{"compound": "Ta3N5", "space_group": "Cmcm", "system": "C in an interstitial position (C_i), best-case growth conditions for incorporation, μ_C = 0 eV with the elemental standard state as zero", "method": "r2SCAN with HSE06 band edges", "remark": "a lower state may be missing; not checked against measurements", "formation energy E_f of the defect with charge +4 for a Fermi level at the top of the valence band [eV]": -3.72, "formation energy E_f of the defect with charge +2 for a Fermi level at the top of the valence band [eV]": -0.23, "formation energy E_f of the defect with charge +1 for a Fermi level at the top of the valence band [eV]": 1.78, "formation energy E_f of the defect with charge 0 for a Fermi level at the top of the valence band [eV]": 3.47, "formation energy E_f of the defect with charge -1 for a Fermi level at the top of the valence band [eV]": 5.31, "formation energy E_f of the defect with charge -2 for a Fermi level at the top of the valence band [eV]": 6.98}
{"compound": "zinc-blende AlAs", "space_group": "F-43m", "system": "interstitial B, with the pure elements as reservoirs", "method": "hybrid DFT (HSE06)", "remark": "a lower state may be missing; the guest may have taken a host atom's site; not checked against measurements", "formation energy E_f of the defect with charge +3 for a Fermi level at the top of the valence band [eV]": 2.42}
{"compound": "ordered In0.125Al0.875N", "space_group": "Cm", "system": "Br substituting for N (BrN), ordered alloy structure, 2a position with 4 bonds to Al averaging 1.94 Å in the host, μ − μ(element) = -1.53 eV for Br and -0.2 eV for N", "method": "r2SCAN with HSE06 band edges", "remark": "a lower state may be missing; not converged with the cell's size; not checked against measurements", "formation energy E_f of the defect with charge +2 for a Fermi level at the top of the valence band [eV]": -0.04, "formation energy with the Fermi level at midgap [eV]": 4.49}
{"compound": "cristobalite-like GeSe2", "space_group": "I-42d", "system": "O in an interstitial position (O_i), μi = μi(pure element) for every species", "method": "hybrid DFT (HSE06)", "remark": "a lower state may be missing; not checked against measurements", "formation energy E_f of the defect with charge +2 for a Fermi level at the top of the valence band [eV]": -1.38, "formation energy E_f of the defect with charge -2 for a Fermi level at the top of the valence band [eV]": 3.61}
{"compound": "rhombohedral BaTiO3", "space_group": "R3m", "system": "La on Ti's site, in the growth that favours it most, with chemical potentials relative to the elements of -7.53 eV for La and -8.9 eV for Ti", "method": "r2SCAN with HSE06 band edges + a polaron self-interaction correction", "remark": "not checked against measurements", "formation energy E_f of the defect with charge 0 for a Fermi level at the top of the valence band [eV]": 2.71}
{"compound": "ordered InAs0.25P0.75", "space_group": "P-43m", "system": "Ta in an interstitial position (Ta_i), chemically ordered alloy, growth conditions giving the lowest formation energy, Δμ(Ta) = -1.38 eV with respect to elemental Ta", "method": "r2SCAN+rVV10 with HSE06 band edges", "remark": "a lower state may be missing; not checked against measurements", "formation energy E_f of the defect with charge +2 for a Fermi level at the top of the valence band [eV]": 3.56, "formation energy E_f of the defect with charge +1 for a Fermi level at the top of the valence band [eV]": 4.56, "formation energy with the Fermi level at midgap [eV]": 4.70}
{"compound": "ordered Sc0.125Al0.875N", "space_group": "Cm", "system": "Fe substituting for Al (FeAl), ordered alloy structure, 2a position with 4 bonds to N averaging 1.91 Å in the host, growth conditions minimizing the defect formation energy, μ − μ(element) = 0 eV for Fe and -2.23 eV for Al", "method": "r2SCAN with HSE06 band edges", "remark": "the host itself is unstable; the chemical potentials are unsure; an unsure finite-size correction; not checked against measurements", "formation energy E_f of the defect with charge +3 for a Fermi level at the top of the valence band [eV]": -0.59, "formation energy E_f of the defect with charge -3 for a Fermi level at the top of the valence band [eV]": 15.57}
{"compound": "zinc blende Ge0.5Si0.5", "space_group": "F-43m", "system": "Ca substituting for Si (CaSi), μi = μi(pure element) for every species", "method": "hybrid DFT (HSE06)", "remark": "not converged with the cell's size; not checked against measurements", "formation energy E_f of the defect with charge +1 for a Fermi level at the top of the valence band [eV]": 2.41, "formation energy E_f of the defect with charge 0 for a Fermi level at the top of the valence band [eV]": 2.62}
{"compound": "ordered Ge0.25Si0.75", "space_group": "P-4m2", "system": "Co substituting for Si (CoSi), at the 1c lattice site of an ordered alloy, with 4 silicon neighbours averaging 2.36 Å from the site, grown to favour this defect most, with cobalt at a chemical potential of -1.23 eV and silicon at 0 eV, taking the pure elements as zero", "method": "r2SCAN with HSE06 band edges", "remark": "not checked against measurements", "formation energy E_f of the defect with charge +1 for a Fermi level at the top of the valence band [eV]": 2.83, "formation energy E_f of the defect with charge 0 for a Fermi level at the top of the valence band [eV]": 3.12, "formation energy E_f of the defect with charge -1 for a Fermi level at the top of the valence band [eV]": 3.76, "formation energy E_f of the defect with charge -2 for a Fermi level at the top of the valence band [eV]": 4.75, "formation energy with the Fermi level at midgap [eV]": 3.12}
{"compound": "2H-WS2", "space_group": "P63/mmc", "system": "B on W's site, in the growth that favours it most, with chemical potentials relative to the elements of -0.75 eV for B and -2.15 eV for W", "method": "r2SCAN+rVV10 with HSE06 band edges", "remark": "not checked against measurements", "formation energy E_f of the defect with charge +1 for a Fermi level at the top of the valence band [eV]": 4.05, "formation energy E_f of the defect with charge 0 for a Fermi level at the top of the valence band [eV]": 4.00, "formation energy E_f of the defect with charge -1 for a Fermi level at the top of the valence band [eV]": 4.45, "formation energy E_f of the defect with charge -2 for a Fermi level at the top of the valence band [eV]": 5.58, "formation energy with the Fermi level at midgap [eV]": 3.66}
{"compound": "1T-HfS2", "space_group": "P-3m1", "system": "interstitial As, in the growth that favours it most, with chemical potentials relative to the elements of 0 eV for As", "method": "r2SCAN+rVV10 with HSE06 band edges", "remark": "a lower state may be missing; the guest may have taken a host atom's site; not converged with the cell's size; not checked against measurements", "formation energy E_f of the defect with charge +3 for a Fermi level at the top of the valence band [eV]": -1.41, "formation energy with the Fermi level at midgap [eV]": 1.37}
{"compound": "alpha-Si3N4", "system": "Ir substituting for Si (IrSi), substitutional on Wyckoff site 6c, surrounded by 4 nitrogen atoms at a mean 1.74 Å, atoms taken from and returned to the pure elements", "method": "hybrid DFT (HSE06)", "remark": "an unsure finite-size correction; a hybrid suits this metal reservoir poorly; not checked against measurements", "formation energy E_f of the defect with charge -5 for a Fermi level at the top of the valence band [eV]": 29.56}